DFT results

With DFT (r2SCAN), we obtain for Sn4Fe (P4/mmm, no. 123) a shear modulus μ of 37 GPa and a Young's modulus of elasticity of 92 GPa.

With DFT (r2SCAN), we obtain for Nb2N3 (Pnma, no. 62) a shear modulus μ of 150 GPa and a Young's modulus of elasticity of 390 GPa.